DFT results

α-cristobalite SiO2(101) with 4.9 single silanols per nm², gain peak (mostly the O-H stretch of hydrogen-bonded OH bonded to Si; the lower in wavenumber of 2 such) in the infrared difference spectrum (after less before, reacting groups only, field normal to the surface, 20 cm-1 line width) of the step Hf-O-H* + AlMe3 → Hf-O-AlMe2* + CH4 (earlier: HfCl4 binds at O-H and loses Cl as HCl, then H2O replaces the grafted group's Cl with OH, releasing HCl (three times)), 1.6 nm² cell by r²SCAN+rVV10 (remark: such values missed their lab check in r2SCAN+rVV10; the product may have lower forms) => harmonic normal-mode frequency 3105 cm⁻¹
amorphous phase of In-Ga-Zn-O with 3:2:1 cation stoichiometry, O atom (bonded to 1 In and 2 Ga; 2.12 Å from the defect) at an O vacancy (charge 0; the missing O was bonded to 1 In, 1 Ga and 2 Zn; nearest metals Ga at 1.7 Å, Zn at 2.0 Å, In at 2.4 Å, Zn at 2.5 Å and Ga at 3.2 Å) by LAK on r²SCAN geometries (remark: such values missed their lab check; a learned potential made the glass; the sign means little, as η is near 1) => C_Q(¹⁷O) -5.00 MHz